Simulation summary

| crystal | symmetry | case | method | result | experiment |
|---|---|---|---|---|---|
| orthorhombic Ga₃Ir₂La | Cmcm | - | r²SCAN | formation energy -0.7 eV/atom | - |
| hexagonal ordered Sr₀.₅Ca₀.₅Te₀.₅Se₀.₅ | P6₃mc | - | HSE | calculated least direct gap 3.22 eV; calculated band gap with spin-orbit coupling 2.13 eV | - |
| LiBaSrOsO6 | F-43m | neutral O vacancy | r²SCAN | change of the net moment by a vacancy 2.15 μB | - |
| tetragonal O₄Sn₂Th | I4/mmm | - | r²SCAN | magnetic moment 0.0 μB/atom | - |
| tetragonal GaN₃Ti₃(0 0 1) | P4/nmm | - | r²SCAN | surface energy 0.2 J/m2 | - |
| D03 Ta₃W(1 1 1) | Fm3̄m | - | r²SCAN | surface energy 3.2 J/m2 | - |
| hexagonal IrKO₂ | P6₃/mmc | - | r²SCAN | volume 13 Å³/atom | - |
| rhombohedral In₂O₃ | R3̄m | - | r²SCAN | electronic permittivity by r2SCAN 4.46 | In2O3 (bixbyite, Ia-3): electronic permittivity = 4.6 |